First-principles data

When the gas-phase reaction [Ga(NEtMe)]2 → 2 Ga(NEtMe) is calculated with a collision-limit estimate on CCSD(T)//PBE0-D3(BJ) (remark: not checked against measurements), the log10 of the upper-bound first-order rate constant (s⁻¹) in the high-pressure limit at 200 °C is 9.4, the log10 of the upper-bound first-order rate constant (s⁻¹) in the high-pressure limit at 300 °C is 11.2 and the log10 of the upper-bound first-order rate constant (s⁻¹) in the high-pressure limit at 400 °C is 12.4. When a Sc dopant on a Hf site in baddeleyite-type hafnium oxide (net spin 2 μB at charge +1 and 1 μB at charge 0) is calculated with DD-r2SCAN (remark: the same atoms are lower as another defect; the carrier changes its orbital on the way; the host also self-traps holes; from an extrapolated curve; such barriers missed their lab check, and real ones can be far lower), the classical barrier for hole capture at charge state 0 (configuration-coordinate diagram) is 0.04 eV and the activation barrier for capture of a hole at charge 0, Marcus model is 0.04 eV. We ran B2GP-PLYP-D3(BJ)//ωB97X-D3(BJ) on gaseous BMe2(O2CH) (name: (formato)dimethylborane) (remark: not checked against measurements; the ion is at best metastable) and found that its electron affinity E(optimized neutral) − E(optimized anion) is -0.23 eV and its vertical electron detachment energy of the anion is 1.08 eV. When an O atom (bonded to 1 In and 3 Zn; 3.00 Å from the defect) at interstitial H (charge -1; as H on metal; nearest metals In at 1.8 Å, Zn at 1.8 Å, Ga at 2.8 Å, In at 2.9 Å and Zn at 3.0 Å) in amorphous In-Ga-Zn oxide (In:Ga:Zn = 4:2:3) is calculated with LAK on r2SCAN geometries (remark: such values missed their lab check; a learned potential made the glass; usually not the lowest form at this charge), the oxygen-17 quadrupolar coupling C_Q is -1.99 MHz. We ran PBE0-D3(BJ)//ωB97X-D3(BJ) on the fragmentation of an isolated BH2(NH2) molecule into BH2⁻ and NH2 upon electron attachment (remark: not checked against measurements; a ground state's spin is unsure) and found that its thermochemical onset at 0 K is 5.55 eV. We ran RPBE ΔSCF on r2SCAN+rVV10 geometries on a C atom (bonded to 2 H and 2 C; one of 2 alike) of intact adsorbed (1,3-cyclohexadiene)(methylcyclopentadienyl)iridium on clean (111) surface of iridium (coverage 0.98 per nm²) (remark: its lab check passed, but had no case like this; partly dissociated, with a bond stretched by over 18%; the hole is probably overscreened in this small cell; a charge-transfer final state, so the main line may lie higher) and found that its C 1s core-level binding energy relative to EF (calibrated against one experimental peak) is 285.45 eV. When an O atom (bonded to 3 In and 1 Zn; 3.42 Å from the defect) at an O vacancy holding one H (charge -1; as H on metal; the missing O was bonded to 3 In and 1 Zn; nearest metals In at 1.7 Å, In at 2.3 Å, In at 2.5 Å, In at 2.5 Å and Zn at 3.5 Å) in amorphous In-Zn oxide (In:Zn = 1:1) is calculated with r2SCAN (remark: not checked against measurements; a learned potential made the glass; it may ionize in a larger cell; metals trap two of the electrons, and in HSE06 such forms are almost never as stable as charge +1; without the cell's charged background, about 0.2 eV higher per unit of positive charge; with the core hole its sign may differ), the initial-state oxygen 1s core-electron binding energy minus its mean value in the film without defects is 0.29 eV and the change in the atom's initial-state O 1s binding energy on introducing the defect is 0.07 eV. When the reaction chd* → cyclo[CH2CHCHCHCHCH]* + H* on Ru(0001) precovered with 9.8 O per nm² (1.02 nm² cell, chd: 1,3-cyclohexadiene) is calculated with rev-vdW-DF2 (remark: this method missed its lab check on clean surfaces' barriers), the change in transition-state energy from the clean surface, with both energies relative to the gas is 1.29 eV. We ran HSE06 on interstitial hydrogen near the SiO2-on-Si0.5Ge0.5(001) interface, Si0.5Ge0.5 strained to Si (1.8 Å into the amorphous SiO2 from interface 1, bonded to 1 Si at charge +1, bonded to 1 Si at charge -1) (remark: one site in one model) and found that its net magnetic moment (spin only) in charge state +1 is 0.00 Bohr magnetons, its length of the shortest bond formed by the H atom, with Si, charge state +1 is 1.493 Å and its q_IAO(H), charge state +1 is -0.22 e. When the reaction Sn* + 4 F* + Si(CH3)3(OCH3)(g) → Sn vacancy + SnF3(OCH3)(g) + SiF(CH3)3(g) at a top Sn atom (originally bonded to 6 F) on SnF4(001) (1.65 nm² cell) is calculated with rev-vdW-DF2//r2SCAN+rVV10 (remark: r2SCAN+rVV10 missed its lab check on which materials etch), the energy of the overall reaction per atom removed is 2.95 eV. We ran DD-PBE0 on HSE06 geometries on a N dopant on an O site in tetragonal rutile tin dioxide (charge +3, spin 1, about C1 symmetry, nucleus: N with 1 O at 1.27 Å and 1 Sn at 2.22 Å, part of the defect and with the most spin) (remark: this charge is never the stable one) and found that its ¹⁴N isotropic hyperfine coupling constant is 28.8 MHz, its axial part b of the ¹⁴N hyperfine interaction (A∥ = a_iso + 2b) is -18.3 MHz, its ¹⁴N nuclear quadrupole coupling constant is 1.89 MHz and its Voronoi spin population of the atom is 1.254 electrons. We ran r2SCAN+rVV10 on one Mg atom on free-standing monolayer h-BN with a divacancy (remark: not checked against measurements; leaving the opening costs more) and found that its permeation barrier across the sheet, referenced to the landing site is 0.19 eV. We ran HSE06 on a Cu interstitial in alpha-quartz silica (P3_221) (charge +2, spin 1/2, about C1 symmetry, nucleus: O with 2 Si at 1.65 to 1.67 Å and 1 Cu at 2.23 Å, 2.23 Å from the atom with the most spin) and found that its ¹⁷O principal hyperfine coupling constant (smallest in magnitude) is -15.3 MHz, its ¹⁷O A-tensor eigenvalue of intermediate magnitude is -15.3 MHz, its ¹⁷O HFC principal value Aii (greatest in magnitude) is -37.4 MHz and its core-polarization contribution to the ¹⁷O isotropic hyperfine coupling constant is 5.30 MHz. When substitutional N on the O site in amorphous Ga-Zn-O (Ga:Zn = 2:1) (at an O site originally bonded to Ga at 1.84 Å, Ga at 1.86 Å, Ga at 1.89 Å, Fermi level at the conduction band minimum, against ½N2 and ½O2) is calculated with HSE06 (relaxed in HSE06) (remark: a learned potential made the glass; not checked against measurements, and a related check on crystals missed; one site in one model), the formation energy at charge +1 is 6.05 eV, the formation energy at charge 0 is 4.56 eV and the formation energy at charge -1 is 3.42 eV. When Te on O's site in bixbyite In2O3 (Ia-3) (charge +2) is calculated with r2SCAN (remark: such values missed their lab check, which had only other elements), the In 3d binding energy shift relative to defect-free bulk in the initial-state approximation (single atom 2.6 Å from the defect centre) is 1.36 eV, the initial-state In 3d core-level binding-energy shift relative to the perfect crystal (single atom 2.8 Å from the defect center, lower value of the 2 inequivalent sites at that distance) is 0.94 eV, the initial-state In 3d core-level shift (CLS, binding-energy scale) from pristine bulk for one atom in the shell 2.8 Å from the defect center, higher in value of the shell's 2 site classes is 1.00 eV, the initial-state In 3d core-level binding-energy shift relative to the perfect crystal (single atom 3.3 Å from the defect center, lower value of the 2 inequivalent sites at that distance) is 0.79 eV, the initial-state In 3d core-level shift (CLS, binding-energy scale) from pristine bulk for one atom in the shell 3.3 Å from the defect center, higher in value of the shell's 2 site classes is 1.16 eV and the In 3d binding energy shift relative to defect-free bulk in the initial-state approximation (single atom 3.5 Å from the defect centre) is 0.69 eV. We ran BEEF-vdW on rescaled rev-vdW-DF2 geometries on As substituting for one Si atom at a depth of 4.5 Å in Si-terminated CoSi2(111) (remark: the same calculation in rev-vdW-DF2 missed its lab check on pure metals; the thin clean slab is slightly more stable with its upper planes slid) and found that its substitutional incorporation energy (As source: gaseous AsH3 minus 3/2 H2, Si sink: crystalline Si) is 0.12 eV and its impurity segregation energy, E(this site) − E(same site type 6.1 Å deep) is 0.01 eV.